DFT results

| Crystal | Symmetry | Theory | Remark | Energy of mixing from Cs2Li2SiO4 and Cs2Na2SiO4 in the P-1 structure [meV/atom] |
|---|---|---|---|---|
| Cs4Na3LiSi2O8 | P1, No. 1 | MACE-MPA-0 (machine-learned potential) | doubtful: the cell and its end members may not have kept one structure | 9.354 |